Simulation summary

MnFeSe2 (P-4m2) was studied in PBEsol+DMFT, where its largest local d moment surviving at long times in the paramagnet equals 2.503 μB and its maximum short-time (τ = 0) d-shell moment equals 3.010 μB.
Sr2PtNiO6 (R-3) was studied in PBEsol+DMFT, where its largest local d moment surviving at long times in the paramagnet equals 0.276 μB and its maximum short-time (τ = 0) d-shell moment equals 1.292 μB.
Within PBEsol+DMFT, Fe5Ni6Al (Immm) is found to have a largest local d moment surviving at long times in the paramagnet of 2.153 μB and a maximum short-time (τ = 0) d-shell moment of 2.538 μB.
Within PBEsol+DMFT, MnFe3PtNi3 (Imm2) (biaxially strained by +1% in the (001) plane) is found to have a largest local d moment surviving at long times in the paramagnet of 3.499 μB and a maximum short-time (τ = 0) d-shell moment of 3.671 μB.
Within PBEsol+DMFT, Ni2Se3 (R-3) (biaxially strained by -1% in the (0001) plane) is found to have a largest local d moment surviving at long times in the paramagnet of 0.147 μB, a maximum short-time (τ = 0) d-shell moment of 1.087 μB and a mass enhancement factor of 1.238.
Within PBEsol+DMFT, VPtSe2Te2 (P3m1) is found to have a largest local d moment surviving at long times in the paramagnet of 1.746 μB, a maximum short-time (τ = 0) d-shell moment of 2.375 μB and a mass enhancement factor of 2.936.
LaMnOTe2 (C2/m) was studied in PBEsol+DMFT, where its largest local d moment surviving at long times in the paramagnet equals 4.350 μB and its maximum short-time (τ = 0) d-shell moment equals 4.410 μB.
Hf2CrNi (P4/mmm) was studied in PBEsol+DMFT, where its largest local d moment surviving at long times in the paramagnet equals 1.227 μB, its maximum short-time (τ = 0) d-shell moment equals 2.299 μB and its mass enhancement factor equals 1.838.
RbFeCl3 (Pm-3m) (uniaxial strain ε = -1.5% along [001]) was studied in PBEsol+DMFT, where its largest local d moment surviving at long times in the paramagnet equals 3.832 μB and its maximum short-time (τ = 0) d-shell moment equals 3.854 μB.
Within PBEsol+DMFT, SrCuMnGe2 (I-4m2) (uniaxial strain ε = +3% along [001]) is found to have a largest local d moment surviving at long times in the paramagnet of 3.128 μB and a maximum short-time (τ = 0) d-shell moment of 3.365 μB.
orthorhombic MnCoSi (uniaxial strain ε = +1% along [010]) was studied in PBEsol+DMFT, where its largest local d moment surviving at long times in the paramagnet equals 2.960 μB and its maximum short-time (τ = 0) d-shell moment equals 3.246 μB.
Ti3Cu4 (I4/mmm) (biaxially strained by -1.2% in the (001) plane) was studied in PBEsol+DMFT, where its largest local d moment surviving at long times in the paramagnet equals 0.379 μB, its maximum short-time (τ = 0) d-shell moment equals 1.700 μB and its mass enhancement factor equals 1.323.
SmNi2Sb2 (I4/mmm) was studied in PBEsol+DMFT (remark: not the ground state), where its largest local d moment surviving at long times in the paramagnet equals 0.023 μB, its maximum short-time (τ = 0) d-shell moment equals 0.918 μB and its mass enhancement factor equals 1.154.
Within PBEsol+DMFT, TiFe4Ir (F-43m) (uniaxial strain ε = +1.2% along [001]) is found to have a largest local d moment surviving at long times in the paramagnet of 1.137 μB, a maximum short-time (τ = 0) d-shell moment of 2.061 μB and a mass enhancement factor of 2.564.
Within PBEsol+DMFT, Ti2NbMoSe8 (Cm) (biaxially strained by +1.5% in the (100) plane) is found to have a largest local d moment surviving at long times in the paramagnet of 0.451 μB, a maximum short-time (τ = 0) d-shell moment of 1.851 μB and a mass enhancement factor of 1.263.
Within PBEsol+DMFT, NbS (P-6m2) (biaxially strained by -2% in the (10-10) plane) is found to have a largest local d moment surviving at long times in the paramagnet of 0.113 μB, a maximum short-time (τ = 0) d-shell moment of 1.714 μB and a mass enhancement factor of 1.115.
Within PBEsol+DMFT, CoAg7 (I4/mmm) is found to have a largest local d moment surviving at long times in the paramagnet of 1.885 μB and a maximum short-time (τ = 0) d-shell moment of 1.959 μB.
Within PBEsol+DMFT, MnGeO2 (Cmc21) (biaxially strained by +1% in the (010) plane) is found to have a largest local d moment surviving at long times in the paramagnet of 4.778 μB and a maximum short-time (τ = 0) d-shell moment of 4.801 μB.
Within PBEsol+DMFT, 1:2 ordered perovskite Ba3CoNb2O9 (+6.75% [0001]/[11-20] shear strain) is found to have a largest local d moment surviving at long times in the paramagnet of 2.836 μB and a maximum short-time (τ = 0) d-shell moment of 2.874 μB.
L10 PtMn (biaxially strained by +1% in the (100) plane) was studied in PBEsol+DMFT, where its largest local d moment surviving at long times in the paramagnet equals 3.790 μB and its maximum short-time (τ = 0) d-shell moment equals 3.915 μB.
Ti2VCr2N5 (R3m) was studied in PBEsol+DMFT, where its largest local d moment surviving at long times in the paramagnet equals 2.227 μB and its maximum short-time (τ = 0) d-shell moment equals 2.642 μB.
Within PBEsol+DMFT, PbVO3 (Pnma) (lattice fixed to that of CaVO3) is found to have a largest local d moment surviving at long times in the paramagnet of 0.331 μB, a maximum short-time (τ = 0) d-shell moment of 1.572 μB and a mass enhancement factor of 1.542.
FePd2Ga (P4/mmm) was studied in PBEsol+DMFT, where its largest local d moment surviving at long times in the paramagnet equals 2.722 μB and its maximum short-time (τ = 0) d-shell moment equals 2.843 μB.
Within PBEsol+DMFT, MnAl12 (Im-3) (-1.5% biaxial strain in the (001) plane) is found to have a largest local d moment surviving at long times in the paramagnet of 0.196 μB, a maximum short-time (τ = 0) d-shell moment of 1.922 μB and a mass enhancement factor of 1.078.
FeCoF6 (R-3) was studied in PBEsol+DMFT, where its largest local d moment surviving at long times in the paramagnet equals 4.782 μB and its maximum short-time (τ = 0) d-shell moment equals 4.803 μB.
Within PBEsol+DMFT, Ru2Ir9Co (P4/mmm) is found to have a largest local d moment surviving at long times in the paramagnet of 0.409 μB, a maximum short-time (τ = 0) d-shell moment of 1.569 μB and a mass enhancement factor of 1.146.
Within PBEsol+DMFT, Mn3HgS4 (Pmm2) (remark: not the ground state) is found to have a largest local d moment surviving at long times in the paramagnet of 4.800 μB and a maximum short-time (τ = 0) d-shell moment of 4.821 μB.
Ti2ZnN (R-3m) (uniaxial strain ε = +0.8% along [1-100]) was studied in PBEsol+DMFT, where its largest local d moment surviving at long times in the paramagnet equals 0.119 μB, its maximum short-time (τ = 0) d-shell moment equals 1.577 μB and its mass enhancement factor equals 1.187.
Within PBEsol+DMFT, LaZrPd2Ge2 (P-3m1) is found to have a largest local d moment surviving at long times in the paramagnet of 0.011 μB, a maximum short-time (τ = 0) d-shell moment of 0.787 μB and a mass enhancement factor of 1.010.
Within PBEsol+DMFT, MnAu9Cu2 (P4/mmm) (P = 10 GPa) is found to have a largest local d moment surviving at long times in the paramagnet of 3.972 μB and a maximum short-time (τ = 0) d-shell moment of 4.049 μB.
Within PBEsol+DMFT, BaCo2H6 (P6/mmm) is found to have a largest local d moment surviving at long times in the paramagnet of 0.636 μB, a maximum short-time (τ = 0) d-shell moment of 1.476 μB and a mass enhancement factor of 2.167.
Ti3CoS6 (R3) (R3 site ordering, fraction of unlike pairs = 55%) was studied in PBEsol+DMFT, where its largest local d moment surviving at long times in the paramagnet equals 1.667 μB and its maximum short-time (τ = 0) d-shell moment equals 1.817 μB.